r²SCAN run on In₅SnBi₃Te (space group P1) finished: atomic volume = 37.8 Å3/atom